compound & symmetry & case & method & remark & result \\
\hline
one Ga atom on unsupported monolayer 1H-MoS$_2$ with a 21.8° tilt boundary of pentagon-heptagon pairs, S-S bonded & - & - & rev-vdW-DF2 on r2SCAN+rVV10 geometries & the same calculation in r2SCAN+rVV10 missed its lab check & binding strength at the deepest site, measured from the isolated atom (positive if bound) 2.38 eV; transition-state energy relative to the isolated atom, for passage through the sheet -1.02 eV; ΔE$_{min}$ (ref. adatom on pristine sheet) -1.06 eV; saddle-point energy for permeation through the sheet, relative to an adatom on the pristine sheet 0.30 eV \\
H-saturated Ge(100)-(2×1) dimer surface, one H per dimer atom & - & reaction Ge-H* + Sn(NMe2)4 → Ge-Sn(NMe2)3* + HNMe2 (ligand exchange on a hydrogen-ended surface), surface cell area 1.28 nm² & HSE06-D3(BJ)//r2SCAN+rVV10 & not checked against measurements & forward reaction barrier from the adsorbed state 0.23 eV; saddle-point energy relative to the separated reactants -0.65 eV; ΔE‡_rev (adsorbed products) 1.23 eV; overall barrier height, largest energy difference between any state and a later, higher one, counting desorption 0.23 eV \\
regular Si-O bond near the interface of HfO2/SiO2 on Si(001) & - & 1.7 Å into the amorphous SiO2 from interface 1, the upper (001) face of Si against SiO2, total charge 0, reaction: among the atoms of Si-O + H2, a step that breaks Hf-H and H-H and forms O-H and Si-H & RPBE & one path at one site in one model; a more direct path may be much lower; not checked against measurements & E$_{TS}$ relative to neutral site + H$_2$(g) 2.89 eV \\
the reaction Ti(CH3CH(CH2)CH3)Br3* + H* → TiBr3* + CH3CH(CH3)CH3* on Al-terminated γ-TiAl(110) & - & - & r2SCAN+rVV10//rev-vdW-DF2 & this method puts whole depositions too far uphill; the energy of spin polarization is rev-vdW-DF2's; the slab's lower magnetic state isn't used & reaction energy relative to isolated adsorbed species, without coadsorbate interactions 0.08 eV \\
bare copper(111) & - & bis(ethylcyclopentadienyl)ruthenium adsorbed on a full inhibitor layer of hexafluoroacetylacetone (enol) (bound by Hhfac → C5HO2F6* + ½ H2; 2.7 per nm²), less one molecule per cell,, in-plane cell area 1.48 nm², pressure of the gas 10 Pa & transition-state theory on rev-vdW-DF2//r2SCAN+rVV10 & not checked against measurements; the inhibitors move aside, over an unknown barrier; with estimated vibrations & log10 θ$_{eq}$ of the intact molecule at 250 °C, neglecting reactions -4.7 \\
near-interfacial V_O defect with one N atom added, a-Al$_2$O$_3$ on a-InGaZnO$_4$ & - & 2.5 Å from interface 2 on the amorphous InGaZnO$_4$ side & HSE & one site in one model; a metastable level; includes a wider rearrangement of the stack; this method missed its lab check & ε(0/-1) − E$_{VBM}$, a-InGaZnO$_4$ 1.29 eV \\
Pt$_2$Al$_3$ intermetallic & P-3m1, no. 164 & point defect Cl$_\text{i}$ & PBEsol + defect scattering theory & not checked against measurements; a host atom left its site as it relaxed; spin-orbit coupling would change it & average residual resistivity per at.% over crystal directions, dilute limit 41.9 μΩ cm per at.% \\
TS geometry for migration of atomic fluorine into Mo(110) & - & 1.8 F atoms/nm², between its most stable site on the surface and that 2.15 to 4.3 Å deep & rev-vdW-DF2 & - & maximum host-atom displacement Δr$_{max}$ 0.41 angstrom; host deformation energy 2.52 eV \\
gaseous InOF⁺ & - & doublet, cation of: fluorooxoindium & ωB97X-D3(BJ) & - & harmonic frequency 1 of 4 (lowest to highest) 144 cm-1; harmonic frequency 2 of 4 (lowest to highest) 148 cm-1; harmonic frequency 3 of 4 (lowest to highest) 634 cm-1; harmonic frequency 4 of 4 (lowest to highest) 762 cm-1 \\
zinc-blende InAs & F-43m & Si on In's site, charge +1 & GGA-PBEsol & - & d(Si–As) for the 4 closest As atoms 2.43 angstrom \\
gas-phase reaction InH2(NEtMe) → InH3 + MeN=CHMe & - & - & PBE0-D3(BJ) & not checked against measurements & one-step activation enthalpy at 298 K 125.7 kJ/mol; one-step activation entropy at 298 K and 1 bar -3 J/(mol K) \\
bare W(110) & - & reaction C6H18NSi2* + H2O → SiMe3(NHSiMe3) + OH* at a full inhibitor layer of hexamethyldisilazane (bound by SiMe3(NHSiMe3) → Si2C6H18N* + ½ H2; 2.0 per nm²), 1.48 nm² cell, gas at 10 Pa & transition-state theory on r2SCAN+rVV10 & this method missed its lab check on layers' densities and losses; a higher saddle may lie on the way; includes a rearrangement of the surface; some of the layer's molecules broke further as it was packed; the loss may only thin the layer & log10 of the site-normalized net reaction rate in s⁻¹ at 150 °C, with competing channels neglected -0.9; log10 of the site-normalized net reaction rate in s⁻¹ at 250 °C, with competing channels neglected -0.2; log10 of the site-normalized net reaction rate in s⁻¹ at 350 °C, with competing channels neglected 0.4; log10 of the site-normalized net reaction rate in s⁻¹ at 450 °C, with competing channels neglected 0.8 \\
chromium-doped HfO$_2$ in the polar Pca2_1 phase, Cr on 12.5% of cation sites with compensating V_O on 3.12% of O sites & - & mechanically free, single Hf$_{28}$Cr$_4$O$_{62}$ SQS, monodomain, long axis as 1, polarization as 3, sign of P taken from the fluorite reference & r²SCAN & not checked against measurements & elastic stiffness constant C$_{44}$ 81 GPa; elastic stiffness constant C$_{55}$ 71 GPa; elastic stiffness constant C$_{66}$ 106 GPa \\
an extra Na atom in organosilicate glass (SiCOH) with one methyl group to three Si & - & charge +1, mean over cells & DD-PBE0 on r2SCAN geometries & not checked against measurements; the glass is a bond-switching model & ΔE‡ for 10 Å migration from the lowest-energy site 0.63 eV \\
TaF$_5$ adsorbed on Si(111)-(1×1)-H with monolayer H termination of the top Si atoms & - & molecular adsorption, coverage 0.87 nm⁻² & r2SCAN+rVV10 & - & E$_{def}$,surf 0.05 eV; adsorbate distortion energy 0.19 eV; interaction energy (E$_{int}$) of the distorted fragments, adsorbate and surface -0.70 eV; non-local van der Waals contribution to the adsorption energy -0.23 eV; ΔE$_{ZPE}$ on adsorption 0.01 eV; maximum harmonic frequency of the adsorbate 716 cm-1 \\
the reaction Ta(CH3O)(NH)* → Ta(CH3O)* + NH* on N-terminated ε-TaN(10-11) & - & - & optB88-vdW//rev-vdW-DF2 & this method puts whole depositions too far uphill & reaction energy relative to isolated adsorbed species, without coadsorbate interactions 0.23 eV \\
gas-phase dissociation WF5(OtBu)⁻ → WF5⁻ + OtBu & - & - & ωB97M-V//ωB97X-D3(BJ) & not checked against measurements & 0 K dissociation energy 4.08 eV \\
alpha-alumina & R-3c, no. 167 & N$_\text{O}$–C$_\text{O}$ center, charge +2, spin 1/2, about C1 symmetry, nucleus: O with 4 Al at 1.84 to 1.96 Å, 2.64 Å from the atom with the most spin & PBEsol on HSE06 geometries & - & isotropic part of the ¹⁷O hyperfine tensor -9.57 MHz; electron–nuclear dipolar coupling constant T for ¹⁷O (A∥ = A$_{iso}$ + 2T) -4.59 MHz; C$_Q$(¹⁷O) 2.04 MHz; Voronoi atomic spin population ρ 0.028 electrons \\
wurtzite beryllium oxide & - & O vacancy, charge state 0, defect concentration 1×10²⁰ cm⁻³, orientational average & HSE06 (partly with r2SCAN force constants) + T-matrix and Boltzmann transport & the same calculation in r2SCAN missed its lab check; a lower structure may have been missed; this charge state may not be the stable one & lattice thermal conductivity (LTC) at T = 200 K 411 W/(m·K); lattice thermal conductivity (LTC) at T = 400 K 183 W/(m·K); lattice thermal conductivity (LTC) at T = 600 K 121 W/(m·K) \\
AlSb & F-43m & coherent twin boundary on (111), a rotation twin, with 10×10²⁰ free electrons per cm³ & r²SCAN & not checked against measurements & fault energy per unit area 10.1 mJ/m² \\
wurtzite aluminum nitride & - & point defect As$_\text{Al}$, charge 0, atom: As with 3 N at 1.93 to 1.94 Å, part of the defect & PBEsol ΔSCF on r2SCAN geometries & such values missed their lab check & As 3d core-level binding energy shift relative to substitutional As on the Al site in charge state +2 -2.48 eV \\
a-Ga$_2$O$_3$ & - & O atom (bonded to 3 Ga; 3.43 Å from the defect) at an O vacancy (charge +2; the missing O was bonded to 3 Ga; nearest metals Ga at 2.6 Å, Ga at 2.8 Å, Ga at 2.8 Å, Ga at 3.0 Å and Ga at 3.2 Å) & r²SCAN & not checked against measurements; a learned potential made the glass; without the cell's charged background, about 0.2 eV higher per unit of positive charge; with the core hole its sign may differ & O 1s BE shift (initial state only) vs. mean O BE of the defect-free film 0.82 eV; initial-state ΔBE(O 1s) vs. the same atom without the defect 0.08 eV \\
aqueous oxidation of the Si-Si bond of SiH2(OH)-Si(SiH3)(GeH3)2 (a cluster model of SiGe) by HO2⁻ & - & 3 extra explicit H2O, [etchant] = 1 M, multistep oxidation pathway & ωB97M-V/SMD//B3LYP-D4 & this method missed its lab check; the change with temperature is unreliable & Δ‡G at 80 °C (greatest increase from the reactants or any preceding local minimum) 33.1 kJ/mol; common logarithm of the transition-state theory (TST) rate per bond per second in 1 molar etchant at 80 °C 8.0 \\
gas-phase reaction SeH(OtBu) → Se + tBuOH & - & - & PBE0-D3(BJ) & not checked against measurements; the products need a change of spin & one-step activation enthalpy at 298 K 161.0 kJ/mol; one-step activation entropy at 298 K and 1 bar -2 J/(mol K) \\
free-standing (010) slab of monoclinic (P21/c) HfO$_2$ with 6 cation layers & - & under +3% biaxial strain, clean surfaces & PBEsol on r2SCAN+rVV10 geometries & not checked against measurements & E$_{surf}$ (mean of both faces, relative to the equally strained crystal) 1.65 J/m²; formation energy from unstrained monoclinic (P21/c) bulk 529.5 meV per cation; energy of the equally strained parent crystal relative to the unstrained bulk monoclinic (P21/c) phase 49.4 meV per cation; absolute vacuum-level difference between the two surfaces 0.00 eV \\
indium phosphide & F-43m, no. 216 & under uniaxial tension along [110], all other stress components relaxed & RPBE & the same calculation in r2SCAN missed its lab check & ideal strength in tension (first peak of the true stress vs. strain curve) 9.95 GPa \\
aluminum & Fm-3m, no. 225 & one hydrogen atom captured by a single vacancy, H coordinated by 3 Al & r²SCAN & rough, from a coarse k-mesh & defect relaxation volume -0.8 Å3 \\
the gas-phase reaction MoCl4(thf)2 → MoCl4(thf) + THF & - & thf: tetrahydrofuran & a collision-limit estimate on PBE0-D3(BJ) & not checked against measurements; at the collision or kT/h limit & upper-bound log10 k(p→∞) at 200 °C, with k in s⁻¹ 13.0 \\
polar orthorhombic (Pca21) ZrO$_2$ with Ce on 6.25% of the cation sites & - & ε = -3% (biaxial), (001) film, Zr$_{30}$Ce$_2$O$_{64}$ SQS supercell, uniform P reversal, oxygen moving across the cation planes via a Pbcm structure & r2SCAN+rVV10 & - & average anion displacement relative to the cations 0.702 angstrom; average dynamical charge per anion along the switching path -1.94 e \\
α-AlF3(01-12) with one added AlF3 unit & - & ligand transfer F* + AlCl(CH3)2 → Cl* + AlF(CH3)2, which hands Cl to the added Al atom (originally bonded to 5 F), 1.92 nm² cell & transition-state theory on HSE06-D3(BJ)//r2SCAN+rVV10 & r2SCAN+rVV10 missed its lab check on barriers; a higher saddle may lie on the way; a more strongly bound state lies off this path; the barrier may be largely the molecule's release from another site; the products lie above the transition state & log10 of the rate constant (s⁻¹) from the adsorbed state at 150 °C -7.2; log10 of the rate constant (s⁻¹) from the adsorbed state at 250 °C -3.1; log10 of the rate constant (s⁻¹) from the adsorbed state at 350 °C -0.3 \\
CHF$_3$ on clean NiAl(110) & - & molecular adsorption, coverage 1.08 nm⁻² & rev-vdW-DF2 & the same calculation in r2SCAN+rVV10 missed its lab check & E$_{ad}$ (negative values indicate attraction to the surface) -0.17 eV \\
the reaction BBB* → B2* + B* on Si-terminated MnP-type RhSi(011) (axes b < a < c) & - & - & r2SCAN+rVV10//rev-vdW-DF2 & the same calculation in rev-vdW-DF2 missed its lab check & activation energy from the adsorbed reactant 0.98 eV \\